| compound | method | remark | result |
|---|---|---|---|
| rhenium volume diffusion in crystalline fcc rhodium | r2SCAN | this method missed its lab check; not relaxed in its magnetic state | activation energy including any defect formation 4.43 eV |
| Pd diffusion along the Σ11 (113)[1-10] symmetric tilt grain boundary in fcc Cu | r2SCAN | this method missed its lab check | activation energy including any defect formation (along [1-10]) 1.38 eV; activation energy including any defect formation (along [33-2]) 1.85 eV; activation energy in the easiest direction minus the bulk's -0.69 eV; activation energy in the easiest direction minus the bulk's, plus the segregation energy -0.82 eV |
| W diffusion along the Σ13 symmetric tilt grain boundary of bcc Mo with boundary plane (431) and tilt axis [-111] | RPBE | the same calculation in r2SCAN missed its lab check | activation energy including any defect formation (along [-111]) 2.70 eV; activation energy including any defect formation (along [2-57]) 2.70 eV; activation energy in the easiest direction minus the bulk's -1.51 eV; activation energy in the easiest direction minus the bulk's, plus the segregation energy -1.50 eV |
| Ru self-diffusion along the (10-13)[1-210] symmetric tilt grain boundary in hcp Ru | PBEsol | the same calculation in r2SCAN missed its lab check | activation energy including any defect formation (along [1-210]) 3.15 eV; activation energy including any defect formation (along [30-3-2]) 4.93 eV; activation energy in the easiest direction minus the bulk's -2.41 eV |